| crystal | symmetry | system | functional | remark | result |
|---|---|---|---|---|---|
| F-doped amorphous Ga-Zn-O (one F_O, Ga:Zn = 1:5) | - | O site originally coordinated by Ga (1.87 Å) and three Zn (2.02, 2.03 and 2.12 Å) | HSE06 | a learned potential made the glass; not checked against measurements; one site in one model; includes a lasting rearrangement of the glass | Fermi level, counted upwards from the conduction band minimum, at which the ion takes two electrons and parts into a neutral O vacancy and a distant ion (charge +1) 0.66 eV |
| a-SiO2 (1.4 free OH nm⁻²) | - | etch step (*O)3Si(OH) + H2O(g) → (*O)2Si(OH)2 + *OH (H2O breaking the Si-O back bond, with a neighbouring group of the surface as the proton's relay), at the Si atom initially coordinated to four O atoms at 1.62, 1.63, 1.65 and 1.66 Å, breaking the 1.63 Å bond, 1.45 nm² supercell | HSE06-D3(BJ)//r2SCAN+rVV10 | one patch of a glass that a learned potential made; one site of one small amorphous model; other bonds change too; the surface is metastable, as it has a lower form | calculated band gap of the thin slab with adsorbed products, including surface states 7.03 eV |
| monoclinic ZrO2 | P2_1/c | lanthanum-for-zirconium substitution complexed with a titanium-for-zirconium substitution, charge 0, spin 1/2, about C1 symmetry, nucleus: Zr with 7 O at 2.01 to 2.35 Å, 2.16 Å from the atom with the most spin | DD-PBE0 on HSE06 geometries | a lower, rearranged state exists; the isotropic part is numerically unsure by about 3 MHz; the isotropic part lacks core polarization | isotropic hyperfine parameter a for zirconium-91 6.85 MHz |
| elementary step NiCl2* → NiCl* + Cl* over Al/Ni-terminated NiAl(110) with 12.8 Al adatoms per nm² | - | surface cell area 0.94 nm² | harmonic transition-state theory on rev-vdW-DF2 | this method missed its lab check on clean surfaces' barriers | base-10 logarithm of the reactive sticking coefficient at 300 °C 0.0 |
| amorphous In-Ga-Zn oxide (In:Ga:Zn = 1:3:6) | - | Zn atom (bonded to 4 O at 1.93 to 1.98 Å), defect-free, quenched sample 6 | r2SCAN with semicore states | such values missed their lab check; a learned potential made the glass | QCC C_Q for Zn-67 -16.3 MHz |
| Al3O3N glass | - | reaction Al-O + HCl → Al-Cl + H-O of one molecule with one Al-O bond, single representative site, d(Al–O) = 1.76 Å, attacked Al coordination: 2 O + 2 N, leaving O coordination: 3 Al, ∠Al–O–Al = 93° and 137° to the breaking bond | r2SCAN on r2SCAN+rVV10 geometries | not checked against measurements; a learned potential made the glass; the search is unsure in glasses with a metal | reactant complex energy with respect to the isolated molecule and the empty glass 3.92 eV |
| 4H-SiC | - | carbon-on-silicon antisite complexed with a carbon-on-silicon antisite, 4H polytype, charge +1, C1 symmetry, local vibrational mode: the 4th highest of 5, in a phonon gap | r²SCAN | - | fraction of the mode's kinetic energy on one C atom 1.69 Å from the defect C atom 0.24; fraction of the mode's kinetic energy on one C atom 1.67 Å from the defect C atom 0.20; fraction of the mode's kinetic energy on one C atom 1.68 Å from the defect C atom 0.15; share of the mode's kinetic energy on the defect's C with the longer distance to its nearest C 0.14 |
| cyclo[C(CHCH3)CH(O)CHCHCH]* → cyclo[C(CHCH2)CH(O)CHCHCH]* + H* on Rh(100) | - | - | harmonic transition-state theory on optB88-vdW//rev-vdW-DF2 | the same calculation in rev-vdW-DF2 missed its lab check on barriers | log10 of the rate constant of the forward reaction in s⁻¹ at 200 °C 8.8; log10 of the rate constant of the forward reaction in s⁻¹ at 300 °C 9.4; log10 of the rate constant of the forward reaction in s⁻¹ at 400 °C 9.9; log10 kb (s⁻¹ per site, unit coverages) at 300 °C 6.1 |
| HF2⁻-induced Si–Si cleavage of Si(OH)3-SiH2F in water (cluster model for Si) | - | plus 3 explicit H2O, etchant conc. 1 M, proceeding associatively | PBE0-D3(BJ)/SMD//B3LYP-D4 | this method missed its lab check | Gibbs free energy of the product complex relative to the separated reactants at 25 °C -100.2 kJ mol⁻¹ |
| tetragonal Ti2N | P4_2/mnm | rhodium-for-nitrogen substitution | r²SCAN | not checked against measurements | solution energy of Rh relative to bulk Rh and N2 6.83 eV |
| Pca2₁ HfO2 with 6.25% Mg on cation sites, compensated by vacancies on 3.12% of O sites | - | in-plane cell vectors of the polar phase's (111) plane scaled by +2% biaxial strain, own orientation of lowest energy, one special quasi-random Hf30Mg2O62 cell | HSE06 on r2SCAN+rVV10 geometries | not checked against measurements | calculated E_gap (counting any defect levels) 5.6 eV |
| cleavage of the Ga–As bond by H3PO4 in water for the Ga(OH)2(H2O)-AsH2 cluster model of GaAs | - | 1 M etchant, 4 more waters treated explicitly, bond from the metal to the incoming group forms first | ωB97M-V/SMD//B3LYP-D4 | this method missed its lab check; includes the metal's uptake of water; the metal may hold too few waters | Gibbs energy ΔG of the Ga–As bond-breaking transition state TS3 at 25 °C referenced to infinitely separated reactants -4.3 kJ mol⁻¹ |
| gaseous Co(C2Me2)(CO)2(NO) | - | name: (2-butyne)dicarbonyl(nitrosyl)cobalt | ωB97M-V//ωB97X-D3(BJ) | not checked against measurements; spin-contaminated | vertical IP 7.30 eV; adiabatic IE 6.57 eV; adiabatic electron affinity (EA_a) 0.89 eV |
| gaseous Fe(acac)3 | - | name: tris(acetylacetonato)iron | ωB97X-D3(BJ) | - | shortest Fe–O bond length (central atom to ligand) 2.003 Å; largest Fe–O separation between centre and ligand 2.037 Å; O-Fe-O bond angle (min.) 87 deg; largest ∠O–Fe–O 178 deg |
| H abstraction from CH3CH2OH* forming CH2CH2OH* and H* on Ir(111) functionalized with 3.1 acac per nm² | - | 1.61 nm² cell, acac: acetylacetonate | r2SCAN+rVV10//rev-vdW-DF2 | the same calculation in rev-vdW-DF2 missed its lab check on clean surfaces' barriers; the layer has a lower arrangement that the search missed; the layer rearranges into a higher form than its reference, and a lower one may exist; the search may have missed a lower arrangement of the layer; the clean surface's cell may differ in width | ΔETS relative to the clean surface (gas-phase reference for both) 0.83 eV |
| orthorhombic TiSi2 | Fddd | interstitial cadmium | r²SCAN | not checked against measurements; it pushes an atom of Si off its site | heat of solution of Cd from bulk cadmium 4.36 eV |